DFT results

Crystal	System	Functional	NQCC of ¹¹⁵In [MHz]	Voronoi atomic spin population ρ [electrons]
cubic In₂O₃	pair made of a Zn-for-In substitution and a F-for-O substitution (Zn_In–F_O), charge +1, spin 1/2, on the In site with 6 O at a mean 2.19 Å, about C1 symmetry, nucleus: In with 6 O at 2.17 to 2.22 Å, 2.22 Å from the atom with the most spin	r2SCAN on HSE06 geometries	141	-0.003